First-principles data

We ran DFT-PBE on ScInN2 (R-3m) (remark: doubtful: it includes the strain energy of another functional's geometry) and found that its formation energy is -0.77 eV/atom. When Cs2Ag2TiSe4 (P42/mcm) is calculated with DFT-r2SCAN (remark: doubtful: it includes the strain energy of another functional's geometry), the formation energy is -1.11 eV/atom.